First-principles data

[harmonic transition-state theory on rev-vdW-DF2] ε-TaN(10-11) surface reaction Ta(CH3O)5(NH2)(ad) + H(ad) → Ta(CH3O)4(NH2)(ad) + CH3OH(ad) (N termination) (remark: this method missed its lab check on barriers; a bond is so stretched that an adsorbate may be little more than its pieces): log10 of the backward rate constant in s⁻¹ (300 °C, per site at unit coverages) = -5.7
[harmonic transition-state theory on optB88-vdW//rev-vdW-DF2] the reaction Mo(PF3)* → Mo* + PF3* on Mo/Si-terminated tetragonal MoSi2(110) (remark: the same calculation in rev-vdW-DF2 missed its lab check on barriers; the saddle has no imaginary mode on a rigid slab): log10 of the backward rate constant in s⁻¹ (300 °C, per site at unit coverages) = 11.4
[harmonic transition-state theory on r2SCAN+rVV10//rev-vdW-DF2] SiH2I2(a) → SiHI2(a) + H(a) on Si-terminated NiSi2(111) predosed to a coverage of 8.7 Cl atoms/nm², 1.15 nm² cell (remark: the same calculation in rev-vdW-DF2 missed its lab check on clean surfaces' barriers; the surface itself rearranges; an adsorbed state may be short-lived; the layer rearranges into a higher form than its reference, and a lower one may exist): log10 of the backward rate constant in s⁻¹ (300 °C, per site at unit coverages) = 4.0
[harmonic transition-state theory on rev-vdW-DF2] the reaction Al(CH3CH(CH2)CH3)3I* → Al(CH3CH(CH2)CH3)3* + I* on Al/Cu-terminated η2-CuAl(001) (axes b < c < a) (remark: this method missed its lab check on barriers; a pose with a barely broken bond is lower): log10 of the backward rate constant in s⁻¹ (300 °C, per site at unit coverages) = 7.9
[harmonic transition-state theory on rev-vdW-DF2] reaction Hf(N(CH3)2)Cp(NH)* + H* → HfCp(NH)* + HN(CH3)2* on Hf/N-terminated HfN(100) (remark: this method missed its lab check on barriers): log10 of the backward rate constant in s⁻¹ (300 °C, per site at unit coverages) = 8.1
[harmonic transition-state theory on r2SCAN+rVV10//rev-vdW-DF2] the reaction Al(CH3)2(Cp)* → Al(CH3)(Cp)* + CH3* on Al-terminated Ni2Al3(10-11) (remark: the same calculation in rev-vdW-DF2 missed its lab check on barriers): log10 of the backward rate constant in s⁻¹ (300 °C, per site at unit coverages) = 7.0, log10 of the reaction probability per collision from the gas (300 °C) = 0.0
[harmonic transition-state theory on rev-vdW-DF2] SiH3Cl* → SiH2Cl* + H* on Si-terminated NbSi2(10-12) with 13.7 Si/nm² preadsorbed, 1.53 nm² cell (remark: this method missed its lab check on clean surfaces' barriers; the surface itself rearranges; the layer has a lower arrangement that the search missed): log10 of the backward rate constant in s⁻¹ (300 °C, per site at unit coverages) = 1.2
[harmonic transition-state theory on r2SCAN+rVV10//rev-vdW-DF2] surface reaction Ni(tmeda)Cl2(a) + Al(CH3)3(a) → Ni(tmeda)Cl(a) + Al(CH3)3Cl(a) on a slab of Al-terminated NiAl(100), tmeda: tetramethylethylenediamine (remark: the same calculation in rev-vdW-DF2 missed its lab check on barriers; a bond is so stretched that an adsorbate may be little more than its pieces; the barrier may be far too high, as the path may not begin at the reactant's lowest pose; only an estimate, as no saddle converged): log10 of the backward rate constant in s⁻¹ (300 °C, per site at unit coverages) = 10.1
[harmonic transition-state theory on rev-vdW-DF2] reaction Ni(cyclo[CCHCHCHCH])(CH2CHCH2)* → Ni(CH2CHCH2)* + cyclo[CCHCHCHCH]* on Ni/Si-terminated NiSi(010) (axes b < a < c) (remark: this method missed its lab check on barriers): log10 of the backward rate constant in s⁻¹ (300 °C, per site at unit coverages) = 2.4
[harmonic transition-state theory on rev-vdW-DF2] reaction H2* + O* → OH* + H* on Si-terminated Mo3Si(110) precovered with 14.8 O per nm², 1.35 nm² cell (remark: this method missed its lab check on clean surfaces' barriers; the surface itself rearranges; the layer rearranges into a higher form than its reference, and a lower one may exist; the layer has a lower arrangement that the search missed; may be too fast, as any rise to the separated fragments isn't counted): log10 of the backward rate constant in s⁻¹ (300 °C, per site at unit coverages) = -10.4
[harmonic transition-state theory on RPBE//rev-vdW-DF2] the reaction Mo(NH3)I2* → MoI2* + NH3* on Mo/N-terminated β-Mo2N(001) (remark: the program warned about an electronic state; the barrier may be far too high, as the path may not begin at the reactant's lowest pose): log10 of the backward rate constant in s⁻¹ (300 °C, per site at unit coverages) = 7.1
[harmonic transition-state theory on optB88-vdW//rev-vdW-DF2] elementary step H2O2_ad → 2 OH_ad on Mo(110) with an O precoverage of 10.7 × 10¹⁴ atoms/cm², 1.12 nm² cell (remark: the same calculation in rev-vdW-DF2 missed its lab check on clean surfaces' barriers; the layer has a lower arrangement that the search missed; no saddle, as the path falls straight to the products): log10 of the backward rate constant in s⁻¹ (300 °C, per site at unit coverages) = -30.3
[harmonic transition-state theory on RPBE//rev-vdW-DF2] reaction Zr(N(CH3)2)3(Cp)* → Zr(N(CH3)2)2(Cp)* + N(CH3)2* on Si-terminated ZrSi2(021) (axes c < a < b): log10 of the backward rate constant in s⁻¹ (300 °C, per site at unit coverages) = 2.3, log10 of the reaction probability per collision from the gas (300 °C) = -17.7
[harmonic transition-state theory on rev-vdW-DF2] SiCl3I* → SiCl2I* + Cl* on the Si/Ti-terminated C54-TiSi2(131) surface (lattice parameters a < b < c) (remark: this method missed its lab check on barriers; it probably has a faster way to split; further bonds break past the saddle): log10 of the backward rate constant in s⁻¹ (300 °C, per site at unit coverages) = -1.9, log10 of the reaction probability per collision from the gas (300 °C) = 0.0
[harmonic transition-state theory on r2SCAN+rVV10//rev-vdW-DF2] dissociation of adsorbed Si2H6 into adsorbed SiH3SiH2 and H on O-precovered Ru(10-15) (8.9 O atoms per nm²), 1.35 nm² cell (remark: the same calculation in rev-vdW-DF2 missed its lab check on clean surfaces' barriers; the layer rearranges into a higher form than its reference, and a lower one may exist; an adsorbate has partly split; an adsorbed state may be short-lived; the search may have missed a lower arrangement of the layer; the barrier may be too low, as DFT didn't follow the whole path): log10 of the backward rate constant in s⁻¹ (300 °C, per site at unit coverages) = 1.1
[harmonic transition-state theory on rev-vdW-DF2] reaction Ir(cod)(Cp)* + H* → Ir(cod)* + CpH* on Ir(211), cod: 1,5-cyclooctadiene (remark: this method missed its lab check on barriers; the saddle is only one stage's, and another may be higher; the barrier may be far too high, as the path may not begin at the reactant's lowest pose; DFT didn't follow the whole path): log10 of the backward rate constant in s⁻¹ (300 °C, per site at unit coverages) = -26.0
[harmonic transition-state theory on rev-vdW-DF2] Cl elimination from adsorbed SiCl4 to adsorbed SiCl3 on Si-terminated IrSi(011) (lattice axes b < a < c) carrying 10.2 P/nm², 1.57 nm² cell (remark: this method missed its lab check on clean surfaces' barriers; the surface itself rearranges; the layer rearranges into a higher form than its reference, and a lower one may exist; an adsorbed state may be short-lived; DFT didn't follow the whole path): log10 of the backward rate constant in s⁻¹ (300 °C, per site at unit coverages) = 8.0
[harmonic transition-state theory on r2SCAN+rVV10//rev-vdW-DF2] breakdown of CHC already adsorbed on Si/Ti-terminated Ti5Si3(0001) into CH* and adsorbed C (remark: the same calculation in rev-vdW-DF2 missed its lab check on barriers; run without spin, with rev-vdW-DF2's change with spin added; the program warned about an electronic state; an adsorbed atom has sunk below the surface): log10 of the backward rate constant in s⁻¹ (300 °C, per site at unit coverages) = -23.3
[harmonic transition-state theory on r2SCAN+rVV10//rev-vdW-DF2] CH3C(ads) → CH3(ads) + C(ads) on the mixed Al/Cu-terminated θ-CuAl2(101) surface (remark: the same calculation in rev-vdW-DF2 missed its lab check on barriers; the surface itself rearranges; a lower minimum than the products' lies just after the saddle): log10 of the backward rate constant in s⁻¹ (300 °C, per site at unit coverages) = -1.9
[harmonic transition-state theory on optB88-vdW//rev-vdW-DF2] the reaction Co(tmeda)(C2H5)Cl* → Co(tmeda)(C2H4)Cl* + H* on Co(0001), tmeda: tetramethylethylenediamine (remark: the same calculation in rev-vdW-DF2 missed its lab check on barriers; a bond is so stretched that an adsorbate may be little more than its pieces; the barrier may be far too high, as the path may not begin at the reactant's lowest pose; further bonds break past the saddle): log10 of the backward rate constant in s⁻¹ (300 °C, per site at unit coverages) = -5.2
[harmonic transition-state theory on optB88-vdW//rev-vdW-DF2] CH2C(a) → CHC(a) + H(a) on Al-terminated Al3Ti(110) predosed to a coverage of 10.7 C atoms/nm², 1.4 nm² cell (remark: the same calculation in rev-vdW-DF2 missed its lab check on clean surfaces' barriers; the surface itself rearranges; the layer rearranges into a higher form than its reference, and a lower one may exist; the layer rearranges into a lower form than its reference; the layer has a lower arrangement that the search missed; counts from the reactant's rearranged layer; may include a further rebuilding of the surface): log10 of the backward rate constant in s⁻¹ (300 °C, per site at unit coverages) = 4.6
[harmonic transition-state theory on RPBE//rev-vdW-DF2] the reaction CH3F* → CH3* + F* on Rh(100) (remark: a lower path, on which other bonds change too, may exist): log10 of the backward rate constant in s⁻¹ (300 °C, per site at unit coverages) = -3.2, log10 of the reaction probability per collision from the gas (300 °C) = -16.0
[harmonic transition-state theory on rev-vdW-DF2] surface step H2O* + F* → HF* + OH* on the (111) face of platinum (remark: this method missed its lab check on barriers; a lower minimum than the products' lies just after the saddle; the saddle is mainly another motion than the bond's breaking): log10 of the backward rate constant in s⁻¹ (300 °C, per site at unit coverages) = 12.4
[harmonic transition-state theory on RPBE//rev-vdW-DF2] reaction Ni(iPr-dad)2* → Ni(iPr-dad)* + iPr-dad* on Ni(111), iPr-dad: 1,4-diisopropyl-1,4-diazabutadiene (remark: the barrier may be far too high, as the path may not begin at the reactant's lowest pose; DFT didn't follow the whole path): log10 of the backward rate constant in s⁻¹ (300 °C, per site at unit coverages) = -7.3, log10 of the reaction probability per collision from the gas (300 °C) = -27.6